| Compound | Symmetry | Functional | Largest atomic moment [μB] | Magnetisation [T] | Lead of parallel spins over the best other order [meV per magnetic atom] |
|---|---|---|---|---|---|
| CrNa2F4 | #123 | r²SCAN+U | 2.77 | 0.00 | -271 |
| Mn9Cu2Ca4O24 | #8 | r2SCAN | 2.50 | 0.00 | -28.1 |